With r²SCAN, we obtain for ScNiGe (Pnma) a density of states within about 0.4 eV of the Fermi energy of 0.460 states/eV per atom.

With r²SCAN, we obtain for Ti₂VAu (P4₂/mmc, no. 131) a density of states within about 0.2 eV of the Fermi energy of 0.761 states/eV per atom.